MACE-MPA-0 (machine-learned potential) run on Y3WHf3N8 in R-3m finished: bulk modulus = 198 GPa
r²SCAN+D3(BJ) run on rhombohedral V₂O₃, C_{O} defect, 1 of 24 replaced finished: density of states within about 0.4 eV of the Fermi level = 0.458 states/eV per atom, spin polarisation near the Fermi level = 97.57 %, net spin moment of the cell = 30 μB, largest spin moment on one atom = 1.661 μB
HSE03 run on In2GaP2As in Cm, (010) surface, 6.1 Å film finished: ionization potential = 5.45 eV
r²SCAN run on Mn-Pd-Al compound MnPd₃Al₄ in P4/mmm, tetragonal (remark: doubtful) finished: elastic constant C44 = 97.95 GPa, Poisson's ratio (Hill average) = 0.324, longitudinal speed of sound in a polycrystal = 5.550 km/s, transverse speed of sound in a polycrystal = 2.834 km/s, elastic Debye temperature = 390.5 K
LDA run on Sc-Zr-Ni-Bi compound Sc₄ZrNi₂Bi in Fmmm, orthorhombic, Sb_{Bi} defect, 1 of 4 replaced finished: density of states within about 0.4 eV of the Fermi level = 1.124 states/eV per atom
r²SCAN run on Hg₄SSe₃ in Pmn2₁, orthorhombic, As_{Se} defect (site 1 of 2), 1 of 12 replaced finished: lattice constant a = 8.647 Å, lattice constant b = 7.449 Å, lattice constant c = 7.096 Å, mean distance from the doped site to its 4 nearest neighbours = 2.562 Å, change in volume per atom = -0.375 %
PBEsol run on Cs2Hg3I8 in Cm, neutral I vacancy (site 2 of 5), 26-atom cell, from the pure elements finished: defect formation energy = 1.91 eV
MACE-MPA-0 (machine-learned potential) run on La3Pt4 in R-3, Co substituting for Pt (site 2 of 3), 1 in 16 finished: substitution energy = 2.16 eV
r²SCAN+SOC run on Ta2NbMoB4 in Amm2, neutral B vacancy (site 1 of 3), 24-atom cell, from the pure elements finished: defect formation energy = 2.33 eV
PET-OMat-S+D3(BJ) (machine-learned potential) run on K5AuCl4 in C2/m, (100) surface, 12.9 Å film finished: surface energy = 0.42 J/m²
r²SCAN run on barium nickel germanide (BaNiGe) in Pnma, orthorhombic, (100) face, thickness t = 5.9 Å finished: mean distance to the nearest neighbour = 2.599 Å, distance between the film's outermost nuclei = 5.795 Å, shortest distance between two atoms = 2.290 Å
HSE06 run on WSnS₃Se in Imm2, orthorhombic, (110) face, thickness t = 5.1 Å (remark: doubtful) finished: density of states within about 0.2 eV of the Fermi level = 0.258 states/eV per atom
HSE06 run on yttrium ruthenium rhodium carbide (YRuRh₂C) in Cmmm, orthorhombic, Ir_{Rh} defect, 1 of 12 replaced finished: density of states within about 0.4 eV of the Fermi level = 0.388 states/eV per atom
r²SCAN run on Rh-Au-Cu-Zn compound RhAuCuZn in F4̄3m, cubic finished: density of states within about 0.2 eV of the Fermi level = 0.202 states/eV per atom, mean Fermi velocity = 8.612 10⁵ m/s
HSE06 run on B4P3Sb in I-42m finished: mean electron mass = 0.30 electron masses
r²SCAN run on GeSbTe₃, As_{Ge} defect in a sheet, doped with 14.3% arsenic (remark: doubtful) finished: work function = 5.02 eV